Rb2Mn5O9 (space group P-3m1) by r2SCAN+U → maximum local magnetic moment 3.71 Bohr magnetons, saturation magnetization 0.00 T, energy gain of the FM state over the most stable alternative spin configuration -1 meV per magnetic atom
FeK3O5 (space group #140) by r2SCAN meta-GGA → maximum local magnetic moment 1.28 Bohr magnetons, saturation magnetization 0.08 T
RhNi2Co3 (space group #38) by r2SCAN+rVV10 → maximum local magnetic moment 2.06 Bohr magnetons, saturation magnetization 1.39 T, absolute value of the spin polarization at EF 61 %, energy gain of the FM state over the most stable alternative spin configuration 153 meV per magnetic atom
CdI2-type VCl2 (space group P-3m1) by HSE06 hybrid DFT → maximum local magnetic moment 2.49 Bohr magnetons, saturation magnetization 0.00 T
FeCa2N2 (space group #72) by r2SCAN meta-GGA → maximum local magnetic moment 3.07 Bohr magnetons, saturation magnetization 0.00 T, energy gain of the FM state over the most stable alternative spin configuration -7 meV per magnetic atom
Zn2CoSe3·8H2O (space group P21) by r2SCAN+rVV10 (remark: the magnetic order is undecided) → maximum local magnetic moment 2.34 Bohr magnetons, saturation magnetization 0.00 T, energy gain of the FM state over the most stable alternative spin configuration -89 meV per magnetic atom
Sn2Co3MnTi (space group #166) by r2SCAN meta-GGA → maximum local magnetic moment 3.68 Bohr magnetons, saturation magnetization 0.45 T, absolute value of the spin polarization at EF 6 %, energy gain of the FM state over the most stable alternative spin configuration 39.5 meV per magnetic atom
MgMn2O4 (space group I41/a) by r2SCAN+U → maximum local magnetic moment 3.33 Bohr magnetons, saturation magnetization 0.00 T, energy gain of the FM state over the most stable alternative spin configuration -13.2 meV per magnetic atom; vs lab value: MgMn2O4 (phase not stated): saturation moment per atom = 0.029 μB (4.2 K, approximate)